DFT results

formula  system  theory  remark  removal energy at the easiest site found, with any ligands taken from the surface [eV]
restructured a-InGaZnO<sub>4</sub> with OH groups after adsorption of 6.9 HF molecules per nm²  removal of one surface atom as InF3(g), 1.16 nm² slab cell  r2SCAN+rVV10  not checked against measurements; a rebuilt layer, which a real surface needn't reach; an upper bound; one patch of a glass that a learned potential made  5.53